Crystal  Space group  System  Method  Result  expt.
orthorhombic InAsO4  Cmcm  substitutional Sn impurity at the In site (Sn_{In}), site fraction 1/8  r²SCAN  lattice parameter a 5.612 Å; lattice constant b 8.224 Å; unit-cell edge length c 6.862 Å; mean dopant-site bond length (CN = 6) 2.115 Å; volumetric strain based on volume per atom 0.746 %  -
Y2Ni3TiGe4  P-4m2  Mn substituting for Ni (8-fold site), 1 in 12  r²SCAN  lattice parameter a 3.994 Å; unit-cell edge length c 10.41 Å; mean dopant-site bond length (CN = 8) 2.635 Å; volumetric strain based on volume per atom -0.105 %  -
orthorhombic TaRhNi2  Amm2  -  r²SCAN  lattice parameter a 4.243 Å; lattice constant b 5.352 Å; unit-cell edge length c 9.078 Å  -
orthorhombic CrAl2  Cmcm  -  r²SCAN  lattice parameter a 3.140 Å; lattice constant b 13.02 Å; unit-cell edge length c 4.142 Å  -
monoclinic BaSrGeSe4  P21/m  substitutional Bi impurity at the Ge site (Bi_{Ge}), site fraction 1/4  r²SCAN  lattice parameter a 7.202 Å; lattice constant b 7.138 Å; unit-cell edge length c 8.904 Å; mean dopant-site bond length (CN = 4) 2.666 Å; volumetric strain based on volume per atom 2.714 %  -
stannite Cu2ZnSiTe4  I-42m  substitutional Zr impurity at the Cu site (Zr_{Cu}), site fraction 1/10  r²SCAN  lattice parameter a 6.009 Å; unit-cell edge length c 12.12 Å; mean dopant-site bond length (CN = 4) 2.760 Å; volumetric strain based on volume per atom 2.954 %  -
RbAgPtF6  P312  -  r²SCAN  lattice parameter a 6.013 Å; unit-cell edge length c 5.544 Å  -
La2W2O9  P-1  Pb substituting for La (site 2 of 2), 1 in 4  r²SCAN  lattice parameter a 7.006 Å; lattice constant b 7.306 Å; unit-cell edge length c 7.322 Å; mean dopant-site bond length (CN = 9) 2.564 Å; volumetric strain based on volume per atom -0.421 %  -
cubic Ni3Si  Pm-3m  -  r²SCAN  lattice parameter a 3.465 Å; ρ 8.153 g/cm^3; nearest-neighbor distance averaged over all atoms 2.450 Å; shortest interatomic distance 2.450 Å  a = 3.5 Å (L1_2), density 7.91 g/cm³ (X-ray)
monoclinic Pb3S2Se  C2/c  substitutional Sb impurity at the Se site (Sb_{Se}), site fraction 1/6  r²SCAN  lattice parameter a 7.397 Å; lattice constant b 12.86 Å; unit-cell edge length c 7.427 Å; mean dopant-site bond length (CN = 6) 3.091 Å; volumetric strain based on volume per atom 0.178 %  -
orthorhombic ordered Ga0.5In0.5As  Pmc21  -  HSE  lattice parameter a 4.145 Å; lattice constant b 7.215 Å; unit-cell edge length c 6.837 Å; ρ 5.431 g/cm^3; nearest-neighbor distance averaged over all atoms 2.505 Å; shortest interatomic distance 2.458 Å  -
monoclinic Cd2HgSe3  Cm  -  r²SCAN  lattice parameter a 7.530 Å; lattice constant b 13.04 Å; unit-cell edge length c 4.355 Å  -
rhombohedral Ba2NiP  R3m  -  r²SCAN  lattice parameter a 4.179 Å; unit-cell edge length c 26.16 Å  -
V5GaAl2  -  (100) film, about 9 Å thick ({110} on the underlying tetragonal axes)  GGA-PBEsol  lattice parameter a 3.659 Å; lattice constant b 16.20 Å; nearest-neighbor distance averaged over all atoms 2.543 Å; thickness excluding van der Waals radii 7.644 Å  -
hexagonal MgYbGa4  P-6m2  substitutional Sr impurity at the Yb site (Sr_{Yb}), site fraction 1/6  r²SCAN  lattice parameter a 4.366 Å; unit-cell edge length c 7.003 Å; mean dopant-site bond length (CN = 14) 3.221 Å; volumetric strain based on volume per atom 1.768 %  -
rhombohedral TaV2C2  R-3m  substitutional Mn impurity at the vanadium site (Mn_{V}), site fraction 1/14  r²SCAN  lattice parameter a 3.020 Å; unit-cell edge length c 21.04 Å; mean dopant-site bond length (CN = 3) 2.048 Å; volumetric strain based on volume per atom 0.087 %  -
tetragonal Nb5Mo4Al  P4/mmm  -  r²SCAN  lattice parameter a 3.261 Å; unit-cell edge length c 15.74 Å; ρ 8.683 g/cm^3; nearest-neighbor distance averaged over all atoms 2.770 Å; shortest interatomic distance 2.734 Å  -
SrPd2Ge2  I4/mmm  K substituting for Sr, 1 in 5  r²SCAN  lattice parameter a 4.388 Å; unit-cell edge length c 10.39 Å; mean dopant-site bond length (CN = 18) 3.452 Å; volumetric strain based on volume per atom 0.488 %  -
Ga5P2AsSb2  C2  C substituting for P (site 1 of 2), 1 in 6  r²SCAN  lattice parameter a 5.658 Å; lattice constant b 28.98 Å; unit-cell edge length c 4.003 Å; mean dopant-site bond length (CN = 4) 2.053 Å; volumetric strain based on volume per atom -3.239 %  -
SnCd3TeSe3  Fmm2  -  r²SCAN  lattice parameter a 8.305 Å; lattice constant b 8.312 Å; unit-cell edge length c 11.72 Å; ρ 6.738 g/cm^3; nearest-neighbor distance averaged over all atoms 2.848 Å; average distance between Te and its 6 nearest neighbours 2.977 Å  -
tetragonal VCu2  I4/mmm  -  r²SCAN  lattice parameter a 2.518 Å; unit-cell edge length c 11.37 Å; ρ 8.201 g/cm^3; nearest-neighbor distance averaged over all atoms 2.518 Å; shortest interatomic distance 2.518 Å  -
Mn3AlTe6  P1  P substituting for Te (next to 5 Mn), 1 in 18  GGA-PBEsol  lattice parameter a 3.873 Å; lattice constant b 6.760 Å; unit-cell edge length c 9.644 Å; mean dopant-site bond length (CN = 5) 2.383 Å; volumetric strain based on volume per atom -3.339 %  -
tetragonal ordered Zr0.2Ti0.8Fe  P4/mmm  -  r²SCAN  lattice parameter a 2.980 Å; unit-cell edge length c 14.96 Å; ρ 7.024 g/cm^3; nearest-neighbor distance averaged over all atoms 2.566 Å; shortest interatomic distance 2.543 Å  -
orthorhombic YSc2N3  Cmcm  -  HSE  lattice parameter a 11.43 Å; lattice constant b 6.567 Å; unit-cell edge length c 4.650 Å  -